crystal & space group & theory & largest atomic moment [μB] & magnetisation [T] & size of the spin polarisation at Fermi level [%] & lead of parallel spins over the best other order [meV per magnetic atom] \\
\hline
intermetallic NbMn3Ru5 & R3, #146 & r²SCAN & 3.64 & 0.32 & 10 & -144.6 \\